Computed values

1. Ca2HgNBi (P4/mmm, #123): HSE06 bulk modulus 62 GPa
2. CsBaBr3 (Pnma, #62): HSE06 lowest optical phonon at the zone centre (negative if imaginary) 16.17 cm⁻¹
3. CsLaSe2O8 (P-3m1, #164): BEEF-vdW shear modulus (Hill average) 8.11 GPa, Young's modulus (Hill average) 21.38 GPa, elastic constant C11 41.15 GPa, elastic constant C12 29.10 GPa, elastic constant C13 9.76 GPa
4. Ti4NbMo3C4 (R3m, #160): PET-MAD-S 1.6 (machine-learned potential) (remark: without LO-TO splitting) highest zone-center phonon 737 cm⁻¹
5. CdPbSSe (P3m1, #156): HISS volume 31.2 Å³ per atom
6. α-PbO2-type germanium dioxide, strained +1.8% in shear between [001] and [010]: rigid-ion Morse (force field) energy relative to the unstrained cell 1.177 meV/atom, shear stress 2.218 GPa
7. YHfNi (P4/nmm): r2SCAN density of states within about 0.2 eV of the Fermi level 0.939 states/eV per atom, Drude plasma energy (mean over directions) 3.255 eV, Drude plasma energy (in the basal plane) 3.343 eV, Drude plasma energy (along c) 3.072 eV, resistivity times mean free path, ρλ (mean over directions) 14.40 10⁻¹⁶ Ω m², resistivity times mean free path, ρλ (in the basal plane) 13.94 10⁻¹⁶ Ω m²
8. Ca3TaN3 (Cmcm, #63): PBEsol lowest optical phonon at the zone centre (negative if imaginary) 37.30 cm⁻¹, mean lattice thermal conductivity at 300 K 5.450 W/(m K), mean lattice thermal conductivity at 300 K with a single isotope of each element 5.471 W/(m K)
9. MgIrAgAl (F-43m, #216): r2SCAN volume 15.2 Å³ per atom
10. Al6BSb7 (R3m, #160): PET-OMat-S (machine-learned potential) (remark: without LO-TO splitting) highest zone-center phonon 521 cm⁻¹
11. KCu2SbSe4 (I-42m, #121): HISS (remark: doubtful: it relaxed to a cell whose proportions differ from the given one's by over 8%) volume 26.4 Å³ per atom
12. NaCuHgSiSSe3 (P1, #1): PBEsol electron effective mass 0.10 electron masses
13. Sn2Pb2S3Se (Cm, #8): PBEsol (remark: without LO-TO splitting) highest zone-center phonon 216 cm⁻¹
14. Ga5N2As3 (R3m, #160): SevenNet-0 (machine-learned potential) (remark: without LO-TO splitting) highest zone-center phonon 490 cm⁻¹
15. Co7Ga (Fm-3m, #225): LDA density of states within about 0.2 eV of the Fermi level 1.577 states/eV per atom, spin polarisation near the Fermi level -65.62 %, largest spin moment on one atom 1.436 μB
16. ScRh3B2 (P6/mmm, #191), strained +1.5% in shear between [0001] and [1-100]: HSE06 (remark: without LO-TO splitting) highest zone-center phonon 643 cm⁻¹